Computed values

Q: What does RPBE//rev-vdW-DF2 give for SiH<sub>2</sub>I<sub>2</sub> on Si-terminated NiSi<sub>2</sub>(111) with 5.2 preadsorbed CH<sub>2</sub>CHCH<sub>2</sub> per nm² (1.15 nm² cell) (remark: the same calculation in rev-vdW-DF2 missed its lab check on clean surfaces; the surface itself rearranges; the layer has a lower arrangement that the search missed; the search may have missed a lower arrangement of the layer)?
A: The adsorption energy ΔE<sub>ads</sub> (exothermic negative) is 0.25 eV and the coverage-induced change in adsorption energy from the clean surface (positive if weaker) is -0.01 eV.